Simulation summary

Crystal & Space group & Theory & Remark & Result \\
\hline
Sc$_{4}$Co$_{3}$Ru & #123 & DFT (r2SCAN) & metallic, and in good metals electrons carry most of the heat & bulk over shear modulus 1.61; longitudinal sound speed 5.67 km/s; transverse sound speed 3.31 km/s; mean sound speed 3.67 km/s; Debye temperature 435 K; minimum lattice thermal conductivity 1.1 W/(m K) \\
YFeNi$_{4}$ & #187 & DFT (r2SCAN) & - & permittivity at 633 nm (ε1) -6.6; permittivity at 633 nm (ε2) 24 \\